When the Ga vacancy adjacent to a substitutional Si impurity at the As site in zincblende GaAs (-2 charge state, C_3v configuration) is calculated with HSE06 at r2SCAN's lattice, the average Si–Ga bond length (3 bonds of the defect Si, 64-site supercell, single k-point) is 2.406 Å.